r2SCAN + SOC gives BiAg5F8 (No. 119) (remark: The holes are so heavy that they may hop rather than move in bands, which the calculation assumes) a undoped carriers of each sign (900 K) of 1.1e+16 per cm³.